- Cu2MgSiS4 (Pmn21): r2SCAN (remark: signs depend on the cell's orientation) Pockels coefficient r42 0.12 pm/V, Pockels coefficient r51 -0.01 pm/V
- orthorhombic Au2KSbS4 (#23), 197Au Mössbauer parameters: r2SCAN+rVV10 Au Mössbauer ΔEQ -5.04 mm/s, gold electric field gradient (Vzz) -47.4 ×10²¹ V/m², Au quadrupolar asymmetry parameter ηQ 0.15
- amorphous Sb41Se32Ge27: r2SCAN with HSE06's shift (remark: a learned potential made the glass; this method failed a lab check: Tauc gap, between like materials) calculated optical band gap (Tauc) 0.407 eV
- rhombohedral Sr6P3N (#148): r2SCAN with spin–orbit coupling (remark: The undoped crystal's own electrons and holes change the coefficient by 10 μV/K or more up to 10¹⁸ per cm³ at 900 K, and the second set's often at heavier doping and lower temperature too. Those values hang on the gap, and on giving electrons and holes the same relaxation time. r2SCAN usually makes a gap too narrow; The holes are so heavy that they may hop rather than move in bands, which the calculation assumes) undoped conductivity σ along lattice vector a divided by scattering time τ at 600 K 0.00012 ×10¹⁸ per Ω m s, conductivity-to-relaxation-time ratio (undoped, c direction, 600 K) 0.00013 ×10¹⁸ per Ω m s
- orthorhombic Ga2Sr2Ba (#36): r2SCAN+rVV10 5d-projected local density of states at the Fermi level per eV per barium atom 0.60, 4d-projected local density of states at the Fermi level per eV per strontium atom 0.44, 4s-projected local density of states at the Fermi level per eV per gallium atom 0.012, 4p-projected local density of states at the Fermi level per eV per gallium atom 0.49
- trigonal SnTi2O6 (#162), Sb atom occupying a Sn lattice site (Sb_Sn), in the growth that favours it most: r2SCAN with HSE06 band edges defect formation energy ΔHD,q (q = 0, EF = EV) 0.62 eV
- Al(111) on In2O3(110) (bixbyite structure): r2SCAN+rVV10 (remark: this method failed its lab check) Young–Dupré contact angle 54 degrees
- orthorhombic zinc monoarsenide, S atom occupying an As lattice site (S_As): HSE06 (−/+) transition level above the valence band 0.62 eV, (−/+) transition level below the conduction band 0.28 eV
- α-aluminium oxide (#167), defect pair of a Hf atom occupying an Al lattice site and a Cl atom occupying an O lattice site (Hf_Al–Cl_O): HSE06 (remark: shallow levels aren't counted) highest stable charge state q_max 2 e
- orthorhombic PtRhLa2Si4 (#38): r2SCAN platinum electric field gradient (Vzz) -7.83 ×10²¹ V/m², Pt quadrupolar asymmetry parameter ηQ 0.24
- monoclinic Au2Pd8Cr (#12): r2SCAN with spin–orbit coupling MCA constant 0.20 MJ/m³, MAE 0.21 meV per magnetic atom
- orthorhombic AlCaBa2 (#44): r2SCAN calcium electric field gradient (Vzz) 2.58 ×10²¹ V/m², Ca quadrupolar asymmetry parameter ηQ 0.08, abs(CQ) for Ca 2.55 MHz, position of the highest-frequency peak in the calcium NQR spectrum 0.546 MHz, aluminum electric field gradient (Vzz) 1.21 ×10²¹ V/m², Al quadrupolar asymmetry parameter ηQ 0.04
- triclinic C12H11HgI2N3O2 (#2): r2SCAN+rVV10 mercury electric field gradient (Vzz) -38.8 ×10²¹ V/m², Hg quadrupolar asymmetry parameter ηQ 0.73, abs(CQ) for Hg 363 MHz, position of the highest-frequency peak in the mercury NQR spectrum 197 MHz
- orthorhombic Ga3AuSr4 (#25), 197Au Mössbauer parameters: r2SCAN Au Mössbauer ΔEQ -2.45 mm/s, gold electric field gradient (Vzz) -22.9 ×10²¹ V/m², Au quadrupolar asymmetry parameter ηQ 0.22
- tetragonal ZnCo2Cr (#123): r2SCAN with spin–orbit coupling MCA constant 0.21 MJ/m³, MAE 0.021 meV per magnetic atom
- triclinic C24H20FeN10O2 (#2): r2SCAN+rVV10 shifted to the HSE06 gap α at 589 nm (direct transitions only) 26 per μm